DFT results

At the r2SCAN+rVV10 level, PbSe(110) on an Ag2SeO4(011) substrate shows a work of separation of 1.05 J/m², a shortest distance across of 2.62 Å and an interface dipole of -0.799 eV. At the r2SCAN+rVV10 level, R-3m SrCeN2(10-14) on P63mc AlN(11-20) shows a work of separation of 2.80 J/m², a shortest distance across of 1.97 Å and an interface dipole of -3.20 eV. At the r2SCAN+rVV10 level, bilayer NbTe2 (remark: this method failed a lab check: work of separation) shows a work of separation of 0.473 J/m². According to r2SCAN+rVV10, Ca4Bi2O(001) on a BaSnO3(100) substrate has a work of separation of 1.54 J/m², a shortest distance across of 2.36 Å and an interface dipole of 0.587 eV. According to DFT-r2SCAN, BaY2F8 [C2/m] has a shear modulus of 38 GPa and a Young's modulus of 99 GPa. According to r2SCAN+rVV10 with HSE06 band edges, a LaSe(100)/AlF3(01-12) Schottky contact (remark: this method failed a lab check: a barrier's change between two metals on one substrate) has an electron barrier of 2.27 eV and a hole barrier of 8.47 eV. According to r2SCAN+rVV10, Rb2S3(100) on a CuGaS2(110) substrate has a work of separation of 0.774 J/m², a shortest distance across of 2.34 Å and an interface dipole of -1.32 eV. At the r2SCAN+rVV10 with HSE06 band edges level, the corundum-structured Al2O3(01−12)–Al3Sc(111) interface shows an electron barrier of 3.38 eV.